Computed values

1. free-standing (111) slab of polar orthorhombic (Pca21) HfO$_{2}$ with 6 cation layers, P ∥ c, 1×2 supercell of area 90 Å², 2 OH⁻/H⁺ adsorbate pairs on the +/− polar faces, 2 Al on Hf sites plus 1 V_O, dopants in the first cation layer at the − face: r2SCAN+rVV10 (remark: not checked against measurements; includes a lasting rearrangement of the host) solution energy relative to corundum and monoclinic HfO$_{2}$ 0.532 eV per Al